amorphous Al₂O₃ film surface with an areal OH density of 7.2/nm², reaction [C6H6N]* + Mo(C6H6)2 → [C6H6N]Mo(C6H6)* + C6H6 at a full inhibitor layer of aniline (bound by aniline + OH* → C6H6N* + H2O; 4.5 per nm²), 1.11 nm² supercell, gas pressure 10 Pa by transition-state theory on r2SCAN+rVV10 (remark: not checked against measurements; a higher saddle may lie on the way; a structure isn't fully relaxed; from a constrained structure, not a true saddle; one patch of a glass that a learned potential made; the slab has a lower form; with estimated vibrations) → log10 of the net rate per site in s⁻¹ at 150 °C, ignoring competing reactions -57.3, log10 of the net rate per site in s⁻¹ at 250 °C, ignoring competing reactions -46.2, log10 of the net rate per site in s⁻¹ at 350 °C, ignoring competing reactions -38.6